Calculated properties

Formula, Case, Functional, Remark, Result
amorphous InGaZnO_x (In/Ga/Zn molar ratio 4/1/1), "O atom (bonded to 4 In at 2.10 to 2.29 Å), defect-free, melt-quenched sample 4", r2SCAN with semicore states, "such values missed their lab check; a learned potential made the glass; the sign means little, as η is near 1", ¹⁷O NMR quadrupolar coupling parameter C_Q -1.96 MHz
MgO, lithium interstitial (Li_i), DD-RSH-CAM + a hydrogenic model with r2SCAN's band mass, a lower state may be missing; the host's gap may be too wide; this method missed its lab check, (0/+) thermodynamic transition level above the valence band edge 8.47 eV; (0/+) thermodynamic transition level below the conduction band edge 0.05 eV
stepped H-terminated 4H-SiC(0001) surface with bilayer-high steps, "reaction SiH3(g) + H* → SiH4(g) (abstraction by a radical) at a surface C atom at a step's edge, periodic surface cell, 2.62 nm²", r2SCAN+rVV10, not checked against measurements, "pre-reaction adsorption energy, negative when bound -0.21 eV; reaction energy from separated reactants to separated products 0.42 eV; product-complex energy relative to the separated reactants (products adsorbed, not yet desorbed) 0.22 eV; desorption energy of the gaseous product 0.20 eV"
"Te-substituted 4H-SiC (P63mc, 6.25% of Si atoms replaced, dopant density 3.0×10²¹ cm⁻³)", "periodic supercell, dopant charge state q = 0, k site next to 4 C, undoped r2SCAN cell parameters, site point group Cs, SOC not included", r2SCAN, not checked against measurements; its carriers are neither clearly free nor bound, theoretical mean energy of the Te p level in the gap (above the valence band edge) 2.65 eV; theoretical bottom of the Te p level in the gap (above the valence band edge) 1.45 eV; theoretical top of the Te p level in the gap (above the valence band edge) 3.89 eV; occupancy of the Te p level in the band gap 56 %; share on Te of the Te p level in the gap 35 %
InGaZnO4 quenched into the amorphous state at 270 K ps⁻¹, "O atom (bonded to 3 Ga at 1.84 to 1.96 Å), defect-free, melt-quenched sample 3", HSE06 on r2SCAN geometries, such values missed their lab check; a learned potential made the glass, ¹⁷O NMR quadrupolar coupling parameter C_Q 6.79 MHz
SnO2 (P42/mnm) with Sb on 4.17% of the Sn sites (1.1×10²¹ cm⁻³), "periodic array of neutral dopants, at the undoped r2SCAN lattice, no spin-orbit coupling", LAK on r2SCAN geometries, the same calculation in HSE06 missed its lab check, "m*e,opt 0.404 m₀; unscreened plasma energy ħω_p 1.98 eV"
SrZrO3 (perovskite), "biaxially strained (110) film, ε = +2%, Pnma structure, pseudocubic axes apc ≤ bpc", PBEsol on r2SCAN+rVV10 geometries, not checked against measurements, average BEC of O along a -2.83 e; mean Born charge of oxygen in the b direction -2.83 e; Born effective charge along c averaged over all O ions -2.78 e
gaseous GeCl3, name: trichlorogermyl radical, CCSD(T)//ωB97X-D3(BJ), not checked against measurements, vertical ionization potential 9.60 eV; adiabatic IP 8.44 eV; electron affinity (vertical) 2.96 eV; AEA 3.85 eV; vertical detachment energy (VDE) of the anion 4.56 eV
clean (100)-oriented TiN surface, "F atom (bonded to Mo; 2.7 Å above the adsorbate-free surface's top heavy atom) of intact adsorbed MoF6, at a coverage of 0.86/nm²", r2SCAN ΔSCF on r2SCAN+rVV10 geometries, "its lab check passed, but had no case like this", "F 1s core-level binding energy (CLBE, Fermi-level reference, aligned to one measured peak) 683.29 eV"
otherwise bare GaN(11-20), "reaction CH3* + H* → CH4(g) (recombinative desorption) at two bonded surface atoms (Ga-CH3 and N-H), periodic surface cell, 1.14 nm²", transition-state theory on r2SCAN+rVV10, this method missed its lab check on barriers, log10[k(700 °C)/s⁻¹] 2.8; log10[k(900 °C)/s⁻¹] 4.6; log10[k(1100 °C)/s⁻¹] 5.8
adsorbate-free W(100), "one impact of a neutral 15 eV He atom, incident along the normal, on a line that passes 0.90 Å from W at the top and 1.31 Å from W 1.5 Å below the top, slab at 0 K", r2SCAN molecular dynamics, "not checked against measurements; one trajectory, not a mean", number of ruptured substrate bonds in the final configuration 0.00
amorphous InGaZnO_x (In/Ga/Zn molar ratio 1/4/1), "O atom (bonded to 3 Ga and 1 Zn at 1.86 to 2.24 Å), defect-free, melt-quenched sample 2", r2SCAN with semicore states, such values missed their lab check; a learned potential made the glass, ¹⁷O NMR quadrupolar coupling parameter C_Q 1.33 MHz